First-principles data

Crystal, System, Functional, Remark, Result
bare (110)-oriented molybdenum surface, "O atom (in C10H14CuO4; bonded to C, and to Mo of the surface) of the adsorbed product of the step Cu(acac)2 → Cu(acac)* + acac*, θ = 0.89 nm⁻²", r2SCAN ΔSCF on r2SCAN+rVV10 geometries, "its lab check passed, but had no case like this; the product may have lower forms", "O 1s BE (vs. EF, one-point calibration to experiment) 530.81 eV"
amorphous Al2O3 between Mo(110) electrodes with 6.2 more O per nm², O atom (bonded to 4 Al at 1.79 to 2.13 Å; 3.4 Å into the amorphous Al2O3 from the electrode's outer plane) in a stack, r2SCAN ΔSCF, "atoms' shifts narrowly missed their lab check; one small model of the interface; the stack has a lower, rebuilt form; the oxide's binding energies are probably too high", "O 1s BE (vs. EF, calibrated to one measured line) 532.27 eV"
α-cristobalite SiO₂(101) surface with 4.9 single silanol groups per nm², "surface O atom (bonded to Si, and to Si of the adsorbate; 0.3 Å below the adsorbate-free surface's top heavy atom) beside the adsorbed product of the step O-Si(nPr)Cl2* + H → O-SiCl2* + C3H8 (earlier: Si(nPr)Cl3 binds at O-H and loses Cl as HCl), θ = 0.61 nm⁻²", r2SCAN ΔSCF on r2SCAN+rVV10 geometries, "its lab check passed, but had no case like this; the product may have lower forms", "EB(O 1s) (adsorbate-free surface E_vac = 0, calibrated to one experimental line) 538.27 eV; oxygen 1s core-electron binding energy shift (ΔCEBE) from the same level in the substrate 0.30 eV; initial-state O 1s chemical shift referenced to the substrate signal 0.53 eV; final-state term of ΔEB(O 1s) relative to the substrate peak -0.23 eV"
bare (110) surface of rutile TiO₂, "O atom (in ClMoO2; bonded to Mo, and to Ti of the surface) of the adsorbed product of the step MoO2Cl2 → MoO2Cl* + Cl*, θ = 0.87 nm⁻²", HSE06 ΔSCF on r2SCAN+rVV10 geometries, "its lab check passed, but had no case like this; the product may have lower forms", "EB(O 1s) (adsorbate-free surface E_vac = 0, calibrated to one experimental line) 536.37 eV; oxygen 1s core-electron binding energy shift (ΔCEBE) from the same level in the substrate 0.23 eV"
pristine (0001) facet of hexagonal-phase La₂O₃, "surface O atom (bonded to 3 La, and to Hf of the adsorbate; 0.5 Å above the adsorbate-free surface's top heavy atom) beside the adsorbed product of the step Hf(NMe2)4 → Hf(NMe2)3* + NMe2*, θ = 0.83 nm⁻²", r2SCAN ΔSCF on r2SCAN+rVV10 geometries, "its lab check passed, but had no case like this; the product may have lower forms; a little less sure, as it converged slowly", "EB(O 1s) (adsorbate-free surface E_vac = 0, calibrated to one experimental line) 533.40 eV"
"OH-terminated m-HfO₂(1̄11) (terminal OH: 2.3 nm⁻², bridging OH: 2.3 nm⁻²)", "surface O atom (bonded to 2 H and Hf; donating an H bond to O; 0.2 Å above the adsorbate-free surface's top heavy atom) beside intact adsorbed Mo(CO)6, θ = 0.76 nm⁻²", r2SCAN ΔSCF on r2SCAN+rVV10 geometries, "its lab check passed, but had no case like this; a bond of the surface opens", "EB(O 1s) (adsorbate-free surface E_vac = 0, calibrated to one experimental line) 539.54 eV; oxygen 1s core-electron binding energy shift (ΔCEBE) from the same level in the substrate 4.34 eV; initial-state O 1s chemical shift referenced to the substrate signal 2.32 eV; final-state term of ΔEB(O 1s) relative to the substrate peak 2.02 eV"
bare α-Al2O3(0001), "surface O atom (bonded to 3 Al, and to Hf of the adsorbate; level with the adsorbate-free surface's top heavy atom) beside the adsorbed product of the step HfCl3* → HfCl2* + Cl* (earlier: HfCl4 dissociates at its bond to Cl), coverage 0.73 per nm²", HSE06 ΔSCF on r2SCAN+rVV10 geometries, "its lab check passed, but had no case like this; the product may have lower forms", "EB(O 1s) (adsorbate-free surface E_vac = 0, calibrated to one experimental line) 536.69 eV; oxygen 1s core-electron binding energy shift (ΔCEBE) from the same level in the substrate 1.46 eV"
"Ir(111), with a quarter layer of O in fcc hollows (2×2)", "surface O atom (bonded to Ir, and to W of the adsorbate; 0.8 Å above the adsorbate-free surface's top heavy atom) beside reacted WCl6 (split into Cl5W (on Ir and O) and Cl (on Ir)), coverage 0.98 per nm²", PBEsol ΔSCF on r2SCAN+rVV10 geometries, "its lab check passed, but had no case like this; other products may be lower", "O 1s BE (vs. EF, one-point calibration to experiment) 530.85 eV"
bare InP(110), "O atom (bonded to C, and to In of the surface) of intact adsorbed acetic acid, coverage 0.68 per nm²", r2SCAN ΔSCF on r2SCAN+rVV10 geometries, "its lab check passed, but had no case like this; less sure, as electrons probably drifted into a level that the hole pulls down", "EB(O 1s) (adsorbate-free surface E_vac = 0, calibrated to one experimental line) 537.60 eV"
bare (111)-oriented rhodium surface, "O atom (bonded to H and C) of intact adsorbed acetic acid, θ = 1.01 nm⁻²", PBEsol ΔSCF on r2SCAN+rVV10 geometries, -, "O 1s BE (vs. EF, one-point calibration to experiment) 533.00 eV"
bare amorphous InGaZnO4, "surface O atom (bonded to Ga and In, and to In of the adsorbate; 0.8 Å below the adsorbate-free surface's top heavy atom) beside reacted (3-dimethylaminopropyl)dimethylindium (split into C6H15InN (on O) and CH3 (on In)), coverage 0.86 per nm²", PBEsol ΔSCF on r2SCAN+rVV10 geometries, "its lab check passed, but had no case like this; one small patch, and a learned potential made the glass; other products may be lower", "EB(O 1s) (adsorbate-free surface E_vac = 0, calibrated to one experimental line) 536.11 eV; oxygen 1s core-electron binding energy shift (ΔCEBE) from the same level in the substrate 0.03 eV"
"metal-insulator-metal stack (amorphous ZrO₂, TiN(001) electrodes)", O atom (bonded to 2 Zr at 1.94 to 2.02 Å with an angle of 110°; 3.8 Å into the amorphous ZrO2 from the electrode's outer plane) in a stack, PBEsol ΔSCF on r2SCAN geometries, "atoms' shifts narrowly missed their lab check; one small model of the interface; the stack has a lower, rebuilt form; the oxide's binding energies are probably too high", "O 1s BE (vs. EF, calibrated to one measured line) 529.95 eV"
clean NiSi(010) surface (indexed in Pnma with b as the shortest axis), "O atom (in CO; bonded to C) of reacted Cr(CO)6 (split into C5CrO5 (on Ni and Si) and CO (on Ni)), θ = 0.89 nm⁻²", r2SCAN ΔSCF on r2SCAN+rVV10 geometries, "its lab check passed, but had no case like this; the thin slab distorts; the surface is metastable, as it has a lower form; other products may be lower", "O 1s BE (vs. EF, one-point calibration to experiment) 532.67 eV"
a-SiO₂ between two Ru(0001) contacts (1.1 extra O/nm²), O atom (bonded to 1 Si at 1.61 Å and 1 Ru at 1.99 Å with an angle of 121°; 2.0 Å into the amorphous SiO2 from the electrode's outer plane) in a stack, LAK ΔSCF on r2SCAN geometries, atoms' shifts narrowly missed their lab check; one small model of the interface; the oxide's binding energies are probably too high, "O 1s BE (vs. EF, calibrated to one measured line) 529.53 eV"
"bare, unpassivated (100) TiN", "O atom (in O3Ru; bonded to Ru, and to Ti of the surface; one of 3 alike) of the adsorbed product of the step RuO4 → RuO3* + O*, θ = 0.86 nm⁻²", r2SCAN ΔSCF on r2SCAN+rVV10 geometries, "its lab check passed, but had no case like this; may be in another magnetic state; the product may have lower forms", "O 1s BE (vs. EF, one-point calibration to experiment) 529.28 eV"
"(2×2)-O/Ru(0001) (0.25 ML, hcp hollow)", "surface O atom (bonded to 3 Ru, and to Ta of the adsorbate; 0.1 Å above the adsorbate-free surface's top heavy atom) beside intact adsorbed TaF5, θ = 0.99 nm⁻²", r2SCAN ΔSCF on r2SCAN+rVV10 geometries, "its lab check passed, but had no case like this", "O 1s BE (vs. EF, one-point calibration to experiment) 530.62 eV"
"bare, unpassivated (110) NiAl", "O atom (bonded to N, and to Al of the surface) of intact adsorbed Co(CO)3(NO), θ = 1.08 nm⁻²", RPBE ΔSCF on r2SCAN+rVV10 geometries, "its lab check passed, but had no case like this", "O 1s BE (vs. EF, one-point calibration to experiment) 530.37 eV"
"4H-SiC(0001), with one OH on each top Si atom", "O atom (in ClMoO2; bonded to Mo; accepting an H bond from O; one of 2 alike) of the adsorbed product of the step O-H* + MoO2Cl2 → O-MoO2Cl* + HCl, coverage 1.02 per nm²", PBEsol ΔSCF on r2SCAN+rVV10 geometries, "its lab check passed, but had no case like this; an idealized termination; the product may have lower forms; less sure, as electrons probably drifted into a level that the hole pulls down", "EB(O 1s) (adsorbate-free surface E_vac = 0, calibrated to one experimental line) 535.41 eV"
"AlN(10-10), with one OH on each top Al and one H on each top N", "O atom (in ClMoO2; bonded to Mo; one of 2 alike) of the adsorbed product of the step O-H* + MoO2Cl2 → O-MoO2Cl* + HCl, coverage 1.08 per nm²", PBEsol ΔSCF on r2SCAN+rVV10 geometries, "its lab check passed, but had no case like this; the surface is metastable, as it has a lower form; the product may have lower forms", "EB(O 1s) (adsorbate-free surface E_vac = 0, calibrated to one experimental line) 535.72 eV"
"Si₃N₄(0001) (β phase, OH: 6.0 nm⁻², NH: 6.0 nm⁻²)", "surface O atom (bonded to Si, and to Hf of the adsorbate; level with the adsorbate-free surface's top heavy atom) beside the adsorbed product of the step O-H* + HfCl4 → O-HfCl3* + HCl, θ = 0.67 nm⁻²", r2SCAN ΔSCF on r2SCAN+rVV10 geometries, "its lab check passed, but had no case like this; the surface is metastable, as it has a lower form; the product may have lower forms", "EB(O 1s) (adsorbate-free surface E_vac = 0, calibrated to one experimental line) 537.41 eV"
clean Si₀.₅Ge₀.₅(100)-p(2×2) with buckled dimers, "O atom (bonded to H and C) of intact adsorbed hexafluoroacetylacetone (enol), θ = 0.82 nm⁻²", HSE06 ΔSCF on r2SCAN+rVV10 geometries, "its lab check passed, but had no case like this; one random arrangement of the alloy", "EB(O 1s) (adsorbate-free surface E_vac = 0, calibrated to one experimental line) 537.81 eV"
monoclinic HfO2(010) between TiN(001) electrodes, O atom (bonded to 1 Ti at 2.25 Å and 4 Hf at 2.27 to 2.50 Å; 2.2 Å into the monoclinic HfO2(010) from the electrode's outer plane) in a stack, PBEsol ΔSCF on r2SCAN geometries, "atoms' shifts narrowly missed their lab check; one small model of the interface; the stack has a lower, rebuilt form; the oxide's binding energies are probably too high", "O 1s BE (vs. EF, calibrated to one measured line) 531.46 eV"
"fluorinated bixbyite Y2O3(111), with 3.1 bridging F per nm²", -, r2SCAN ΔSCF on r2SCAN+rVV10 geometries, "its lab check passed, but had no case like this", "O 1s core-electron binding energy (CEBE) in the slab interior at ~4 Å depth, referred to vacuum and anchored to one measured line 533.97 eV"
W(001)/o-Hf₀.₅Zr₀.₅O₂/W(001) heterostructure with excess O at an areal density of 6.0 nm⁻², O atom (bonded to 2 Zr at 2.00 to 2.20 Å and 1 W at 2.23 Å; 2.0 Å into the orthorhombic Hf0.5Zr0.5O2 from the electrode's outer plane that the polarization points towards) in a stack, LAK ΔSCF on r2SCAN geometries, "atoms' shifts narrowly missed their lab check; one small model of the interface; the stack has a lower, rebuilt form; the oxide's binding energies are probably too high", "O 1s BE (vs. EF, calibrated to one measured line) 530.15 eV"
clean Si-Co-Si trilayer-terminated CoSi₂(111), "O atom (in C5MoO5; bonded to C; one of 5 alike) of reacted Mo(CO)6 (split into C5MoO5 (on Co and Si) and CO (on Co)), θ = 0.91 nm⁻²", RPBE ΔSCF on r2SCAN+rVV10 geometries, "its lab check passed, but had no case like this; other products may be lower; a charge-transfer final state, so the main line may lie higher", "O 1s BE (vs. EF, one-point calibration to experiment) 532.46 eV"
hydroxylated (010) surface of β-Ga₂O₃ with OH densities of 5.8 nm⁻² (terminal) and 5.8 nm⁻² (bridging), -, r2SCAN ΔSCF on r2SCAN+rVV10 geometries, "its lab check passed, but had no case like this", "O 1s core-electron binding energy (CEBE) in the slab interior at ~6 Å depth, referred to vacuum and anchored to one measured line 535.74 eV"
"bare, unpassivated (110) RuAl", "O atom (bonded to H and C, and to Ru of the surface) of intact adsorbed HCOOH, θ = 1.00 nm⁻²", RPBE ΔSCF on r2SCAN+rVV10 geometries, "its lab check passed, but had no case like this; at best metastable, as a reacted form is lower", "O 1s BE (vs. EF, one-point calibration to experiment) 533.29 eV"